We ran HSE06 on the (112̄0) face of SrNi₂F₆ (strontium nickel fluoride) (No. 162) (10.4 Å film) and found that its average nearest-neighbor distance is 2.020 angstrom, its slab thickness between the outermost nuclei is 9.567 angstrom and its shortest interatomic contact is 1.906 angstrom.

When the (100) face of Pd-Ni-Sn compound PdNiSn (No. 11) (7.7 Å film) is calculated with r2SCAN, the average DOS within approximately ±0.2 eV of the Fermi level is 0.609 states/eV per atom.